First-principles data

* HfZrO4 [Pc], C on O's site next to La on Hf's site, polar orthorhombic phase, Hf and Zr in alternate (001) planes, charge 0, spin 1/2, on the O site with 2 Hf and 2 Zr at a mean 2.19 Å, about C1 symmetry, nucleus: Zr with 7 O at 2.00 to 2.58 Å and 1 C at 2.15 Å, 2.15 Å from the atom with the most spin: r2SCAN on HSE06 geometries (remark: this charge is never the stable one; the sign means little, as η is near 1) ⁹¹Zr quadrupole coupling constant CQ -38.6 MHz
* chlorinated m-HfO₂(1̄11) with 2.3 on-top Cl and 6.9 bridge-site Cl per nm², recoil ejection of Cl from the surface, Cl knocked outward at 0° to the surface normal, starting 0.47 Å below the highest atom, 3 Cl-Hf bonds to the substrate, 1.31 nm² supercell at 0 K: r2SCAN mean Cl–Hf anchoring bond length, pre-kick 2.85 Å, pre-kick Bader charge of the kicked Cl -0.65 e, average Bader charge on the bonded Hf neighbours prior to recoil 2.56 e
* decomposition of adsorbed Ru(CH₂CHCHCH₂)(CO)₃ to adsorbed Ru(CH₂CHCHCH₂)(CO)₂ and CO over the ruthenium (0001) surface with 7.5 preadsorbed CO per square nanometer, simulation cell of 1.59 nm² in the surface plane: harmonic transition-state theory on rev-vdW-DF2 (remark: this method missed its lab check on clean surfaces' barriers; the saddle has no imaginary mode on a rigid slab; may be too fast, as any rise to the separated fragments isn't counted) base-10 logarithm of the forward reaction rate constant in s⁻¹ at 200 °C 12.4, base-10 logarithm of the forward reaction rate constant in s⁻¹ at 300 °C 12.5, base-10 logarithm of the forward reaction rate constant in s⁻¹ at 400 °C 12.5, log10 of the unblocked reaction probability per gas-surface encounter at 300 °C (no blocking by the layer) 0.0
* rutile TiO₂ codoped with 1 La_Ti and 1 Sb_Ti per 16 f.u., lowest in energy of the arrangements tried, cell shape and volume relaxed, space group P1: HSE06 on r2SCAN+rVV10 geometries (remark: not checked against measurements; the rutile cell is partly reconstructed; the rutile cell can't hold a distortion that may lower it) computed band gap 3.48 eV
* amorphous In-Ga-Zn oxide (In:Ga:Zn = 1:4:1), O atom (neighbours Zn at 1.89 Å (which has 4 O), In at 2.01 Å (5 O), In at 2.12 Å (6 O)), defect-free, quenched sample 5, 1 eV broadening, energy scale calibrated to ZnO's measured peak: r2SCAN with half a core hole (remark: such values missed their lab check; a learned potential made the glass) onset energy of the oxygen K-edge NEXAFS spectrum at the 0.25 Mb level 531.29 eV, absorption-weighted mean photon energy ⟨E⟩ at the O K edge from 528 to 548 eV 538.62 eV, X-ray absorption peak energy Ep (O K edge, 1st of 4 peaks) 533.4 eV, absorption peak position E_peak at the O K edge (peak 2 of 4) 538.1 eV, O K-edge photoabsorption peak location (no. 3 of 4) 541.3 eV, oxygen K-edge absorption peak energy (4th of 4 peaks) 546.6 eV
* amorphous oxide with a metal composition of In:Ga:Zn = 3:1:1, O atom (bonded to 1 In, 1 Ga and 2 Zn at 1.87 to 2.12 Å), defect-free, melt-quenched sample 5: HSE06 on r2SCAN geometries (remark: such values missed their lab check; a learned potential made the glass) C_Q (e²qQ/h) of ¹⁷O -2.13 MHz
* hexagonal La₂O₃ [P3̄m1], Al_{La}–v_{La} center, charge -3, C1 but nearly Cs symmetry, local vibrational mode: the 3rd highest of 4: PBEsol at r2SCAN's lattice (remark: its lab check passed, but had no case like this) ν_harm 608 cm^-1
* mono-I-terminated Ge(100)-(2×1) (one I bonded to each dimer atom), etch step (*Ge)2(*GeI)GeI + HF(g) → (*Ge)2GeIF + *GeHI (HF breaking the Ge-Ge dimer bond), lateral cell area of 1.28 nm²: RPBE//r2SCAN+rVV10 (remark: r2SCAN+rVV10 missed its lab check on barriers; a lower path may exist) activation energy from the adsorbed state 2.54 eV, transition-state energy relative to the separated reactants 2.47 eV, activation barrier in the reverse direction 1.00 eV
* beta-N₄Si₃, Mg_{Si}–Si_{N} center, nitrogen site having 3 silicon neighbours, mean distance 1.73 Å, excess of spin-up over spin-down worth 1 μB at charge +2 and 0 μB at charge +1, charge +2 relaxed to a metastable form: DD-r2SCAN ΔQ (+2/+1) 1.74 amu^½ Å, max. atomic displacement, +2/+1 0.23 Å
* InAlP₂ (P-4m2) with 6.25% of the P sites occupied by Te (1.4×10²¹ cm⁻³), chemically ordered alloy, periodic neutral impurities, r2SCAN lattice of the undoped host, spin-orbit coupling neglected: TASK on r2SCAN geometries (remark: not checked against measurements) separation above the conduction band edge of the valley at 0.21 of the way from Γ to Z, undoped host 0.108 eV, energy of the R conduction valley above the CBM, undoped host 0.102 eV
* Ir(111) with no preadsorbed species, band of the C-C stretch of CH bonded to two C and Ru (mixed with the bend of CH bonded to two C and Ru; the lower in wavenumber of 2 such; 5 modes per cell) at the reacting site after the step Ru(EtCp)2 → C14H17Ru* + H* (Ru(EtCp)2 dissociates at a C-H bond of an ethyl's CH3), lateral cell size 1.0 nm²: rev-vdW-DF2 (remark: not checked against measurements; the product may have lower forms) out-of-plane IR intensity per cell 0.9 km/mol
* cubic Si [Fd3̄m], cleavage on the (310) plane, cut within an atomic layer, leaving some of its atoms on each side: r2SCAN (remark: not checked against measurements; this cut was chosen for its relaxed work, and a flat one may break fewer bonds) unrelaxed work of separation (both surfaces combined) 4.70 J/m^2, σ_max of the rigid traction–separation curve 33.2 GPa, opening displacement at peak traction 0.76 Å, ideal work of separation per severed bond (no relaxation) 2.29 eV